Calculated properties

Crystal & Space group & Method & Result \\
\hline
La6Ga2Sn & Immm & DFT-r2SCAN & fractional change in magnetic moment per fractional change in volume -6.85; inverse volume compressibility 36.9 GPa \\
BaInF5 & No. 71 & DFT-r2SCAN & average Bader volume per Ba atom 26.3 Å³; average Bader volume per In atom 11.3 Å³; average Bader volume per F atom 17.8 Å³ \\
Zr5Si3 & No. 140 & DFT-r2SCAN & average Zr Bader charge 1.10 e; average Si Bader charge -1.84 e \\
K3Ti2TaO8 & P-3m1 & DFT-r2SCAN & effective mass of electrons 1.30 m0 \\